formula & symmetry & system & theory & remark & result \\
\hline
SrCu2SiTe4 & No. 23 & - & TASK & doubtful: the gap is so narrow that the bands may be inverted & mean electron effective mass 0.29 electron masses \\
copper germanium telluride & Imm2, orthorhombic & uniaxial strain ε = -1.5% along [001] & r2SCAN+SOC & - & volume 27 Å³ per atom \\
HgSnS2 & P63mc & - & TASK & - & calculated band gap 1.0 eV \\
ZnCaBaP$_{2}$ & Cmc2$_{1}$, orthorhombic & - & PBEsol & doubtful & mean electronic relative permittivity 10.53; mean lattice thermal conductivity at 300 K 2.889 W/(m K); mean lattice thermal conductivity at 300 K with a single isotope of each element 2.912 W/(m K); long-wavelength refractive index (mean over directions) 3.245 \\